Simulation summary

According to PBEsol, a neutral Ag vacancy ($\mathrm{V_{Ag}}$) in AgAl$_2$Cu [P2/m] (32-atom cell) has a near-Fermi-level density of states (DOS, window half-width ≈ 0.4 eV) of 0.357 states/eV per atom. According to PBE, the Co$_4$Pd(010) surface [Immm] (3.5 Å film) has a computed energy gap of 0.00 eV.